Computed values

We ran r2SCAN on MnPtS4 in C2/m and found that its maximum spin-wave velocity is 15 km/s. We ran r2SCAN on FeNb$_2$Se$_4$ in C2/m (remark: With all its spins parallel, the crystal lies 68 meV per spin above this order in r2SCAN, which is far more than in the model. So its spins don't follow the model, and none of these values can be relied on) and found that its maximum spin-wave velocity is 12 km/s. When MnTiS$_3$ in R-3 is calculated with r2SCAN, the maximum spin-wave velocity is 8.9 km/s. We ran r2SCAN on BaSr7Mn2Ti6O24 in Amm2 and found that its maximum spin-wave velocity is 14 km/s. When BaMnSe$_3$ in C2/c is calculated with r2SCAN, the maximum spin-wave velocity is 14 km/s.